Simulation summary

When the first transition state in the aqueous oxidation of the Ge-Si bond of GeH(SiH3)(OH)-SiH3 (a cluster model of SiGe) by H2O2 with HF (3 further explicit waters, etchant at 1 mol/L, its parts already together, multistep oxidation; at this point: Si-F forms and 2 H transfers) is calculated with ωB97M-V/SMD//B3LYP-D4, the Ge-Si Wiberg bond order (bond to the leaving group) is 0.94, the intrinsic atomic orbital charge on the central Ge is 0.43 e and the intrinsic atomic orbital charge on the leaving Si is 0.55 e.

We ran RPBE//rev-vdW-DF2 on SiHCl$_3$ adsorbed on silicon-terminated PtSi(011) (lattice axes b < a < c) with a precoverage of 15.8 Si per nm² (slab cell with a surface area of 1.58 nm²) (remark: the same calculation in rev-vdW-DF2 missed its lab check on clean surfaces; the search may have missed a lower arrangement of the layer) and found that its adsorption energy (negative if bound) is 0.24 eV and its change in adsorption energy from the clean surface (positive if weaker) is 0.02 eV.

When a 5-atom Mo cluster on bare IrO2(110) (unreacted with the surface) is calculated with r2SCAN+rVV10 (remark: this method missed its lab check; rests on an intact structure that is metastable against reacting with the surface; the thin slab distorts), the energy of the heaped or upright form less the flat-lying form is -0.01 eV.

When the reaction chd* → cyclo[CH2CHCHCHCHCH]* + H* on Rh(111) precovered with 1.3 hfac per nm² (1.57 nm² cell, chd: 1,3-cyclohexadiene, hfac: hexafluoroacetylacetonate) is calculated with harmonic transition-state theory on optB88-vdW//rev-vdW-DF2 (remark: the same calculation in rev-vdW-DF2 missed its lab check on clean surfaces' barriers; any barrier to entering the layer is left out; may be too fast, as any rise to the separated fragments isn't counted), the log10 of the reaction probability per collision from the gas (300 °C, if the layer doesn't block it) is 0.0.

When (CH3)2NNH2 on Ru(0001) with 1.9 preadsorbed MeCp ligands per nm² (surface cell area 1.59 nm²) is calculated with r2SCAN+rVV10//rev-vdW-DF2 (remark: the same calculation in rev-vdW-DF2 missed its lab check on clean surfaces; the clean surface's cell may differ in width), the change in adsorption energy from the clean surface (positive if weaker) is 0.57 eV.

When randomly distributed Nb_Sc substitutional defects in cubic Al$_3$Sc in Pm-3m (2.9 defects per 100 lattice sites, i.e. 12% of the Sc sublattice) is calculated with PBEsol, the shortest distance from Nb to the nearest Nb is 4.05 Å, the shortest distance from Nb to the nearest Sc is 4.02 Å, the shortest distance from Nb to the nearest Al is 2.82 Å, the shortest distance from Sc to the nearest Sc is 4.02 Å, the shortest distance from Sc to the nearest Al is 2.85 Å and the shortest distance from Al to the nearest Al is 2.81 Å.

We ran r2SCAN molecular dynamics on one impact of a neutral 25 eV Kr atom on initially clean buckled-dimer Si(100)-p(2×2) with 13.5 F atoms added per nm² (normal incidence, impact parameter 0.72 Å to F (1.0 Å above the top) and 1.81 Å to Si (0.2 Å below the top), slab at 0 K) (remark: not checked against measurements; a longer run might end differently; one trajectory, not a mean) and found that its number of the slab's bonds left broken (between the atoms that remain, after relaxing) is 3 and its number of new bonds in the slab (between the atoms that remain, after relaxing) is 2.

When an O atom (neighbours Ga at 1.86 Å (which has 4 O), Ga at 1.87 Å (4 O), Ga at 1.90 Å (4 O)) in amorphous Ga$_2$O$_3$ (a-Ga$_2$O$_3$) (sample 7, generated by quenching, no defect introduced, smeared by 1 eV, energy axis anchored to the peak position measured for ZnO) is calculated with r2SCAN with a full core hole (remark: such values missed their lab check; a learned potential made the glass), the onset of the O K-edge absorption (where the cross-section reaches 0.25 Mb) is 533.32 eV, the centroid of the O K-edge absorption (over 528 to 548 eV) is 538.84 eV, the peak energy of the O K-edge absorption (1st of 3 peaks) is 534.9 eV, the peak energy of the O K-edge absorption (2nd of 3 peaks) is 537.1 eV and the peak energy of the O K-edge absorption (3rd of 3 peaks) is 546.7 eV.

We ran harmonic transition-state theory on optB88-vdW//rev-vdW-DF2 on the surface reaction CH$_3$CH$_2$OH_ads → CH$_3$CH$_2$O_ads + H_ads on single-crystal Pt(111) (remark: the same calculation in rev-vdW-DF2 missed its lab check on barriers) and found that its log10 of the forward rate constant in s⁻¹ (200 °C) is 4.6, its log10 of the forward rate constant in s⁻¹ (300 °C) is 6.0, its log10 of the forward rate constant in s⁻¹ (400 °C) is 6.9, its log10 of the backward rate constant in s⁻¹ (300 °C, per site at unit coverages) is 10.2 and its log10 of the reaction probability per collision from the gas (300 °C) is -4.2.

We ran r2SCAN on P on Te's site next to interstitial H in ZnTe in F-43m (charge 0, C3v symmetry, local vibrational mode: the 5th highest of 7 found about its light atoms, mostly of atoms other than the defect's H and P, 2-fold degenerate, in a phonon gap) (remark: its lab check passed, but had no case like this; the defect has a further local mode, which wasn't calculated) and found that its harmonic wavenumber is 158 cm-1.

We ran r2SCAN-D4//ωB97X-D3(BJ) on the gas-phase ligand exchange WCl6 + GeH4 → WHCl5 + GeH3Cl (remark: not checked against measurements) and found that its reaction enthalpy at 298 K is 37.9 kJ/mol.

When antipolar orthorhombic (Pbca) ZrO2 with Mg on 6.25% of the cation sites and compensating vacancies on 3.12% of the O sites (clamped to the polar phase's (001) plane at 0% biaxial strain, in its own lowest orientation, one quasi-random Zr30Mg2O62 cell) is calculated with r2SCAN+rVV10 (remark: not checked against measurements; the polar phase is strongly distorted), the energy relative to the polar Pca21 film is -7.7 meV per formula unit.